formula  symmetry  case  theory  computed band gap [eV]
tetragonal lanthanum palladium germanide (LaPd4Ge2)  P4_2/mnm  (001) slab, t_film = 5.9 Å  DFT-PBEsol  0.0
orthorhombic HfTi5In6 intermetallic  Immm  -  DFT (r2SCAN)  0.0
hexagonal Na3Ba3As2Bi  P-62m  (10-10) slab, t_film = 21.2 Å  optPBE-vdW  0.3
Mg3La3Pt2Pd  P-62m  (10-10) surface, 19.8 Å film  WC  0.0